First-principles data

Crystal  System  Method  Remark  Stable charge across the gap of 4H-SiC [e]
Si dangling bond (backed by two C and one N) with added NH2 near the interface of nitrided SiO2 on 4H-SiC(11-20)  interface 2, depth 0.7 Å on the 4H-SiC side  DFT-HSE06  one site in one model; shallow levels aren't counted; a lower structure may be missing; its depth differs with its charge  0.00
an O vacancy with added 2 F near the interface of Al2O3 on 4H-SiC(0001)  0.8 Å into the amorphous Al2O3 from interface 1, the Si face, (0001), of 4H-SiC against Al2O3  HISS  one site in one model; shallow levels aren't counted; includes a wider rearrangement of the stack  0.00